DFT (r2SCAN) predicts that LaCuBC in P4/nmm has a net moment of 0.0 μB per atom.

BEEF-vdW predicts that intermetallic Nb5CuSn3 in No. 193 has a density of 8.72 g/cm³ and a states at Fermi level of 0.58 per eV per atom.

r2SCAN+rVV10 gives ThOBr2 in R3m a net moment of 0.0 μB per atom.

PBEsol gives SiC: 4H-SiC with 1 N added, and 1 C and 1 Si removed, in charge state −1, structure 7ba252 an energy from the start of -1.75 eV.

DFT (r2SCAN) predicts that Os2TaAl in Fm-3m has a net moment of 0.0 μB per atom.

DFT (r2SCAN) predicts that a neutral O monovacancy in hexagonal GaInO3 has a change of the net moment by a vacancy of 0.00 μB.

DFT (r2SCAN) predicts that the (001) surface of SrRh2P2 in I4/mmm (another cut) has a surface energy of 0.8 J/m².

DFT (PBE) gives the nickel sulfide Ni5S8 in No. 216 an energy of formation of -0.3 eV per atom.

PBE predicts that Au(111) has a d-band centre of -3.38 eV, a lowest exchange energy with the second layer of 0.00 eV, a height of OH above the scaling line of 0.13 eV and an overpotential of oxygen reduction of 0.749 V.

DFT (r2SCAN) predicts that LuSiCN in No. 166 has a calculated band gap of 0.0 eV.

DFT (r2SCAN) predicts that β-AlGaO3 has a density of 4.89 g/cm³, an energy above competing phases of 2 meV/atom and a cohesive energy of 5.69 eV/atom.

r2SCAN+rVV10 predicts that a (001) slab of silver barium nitride AgBaN in No. 139 has a surface energy of 0.7 J/m².

r2SCAN+rVV10 gives Cu2MgO4 in P-1 a net moment of 0.0 μB per atom.

DFT (r2SCAN) gives the cobalt actinium oxide CoAcO3 in No. 221 an energy of formation of -2.5 eV per atom.

r2SCAN+rVV10 predicts that the yttrium bismuth oxide YBiO4 in No. 15 has an energy of formation of -2.2 eV per atom.

DFT (PBE) gives SrPb in Cmcm an energy of formation of -0.6 eV per atom.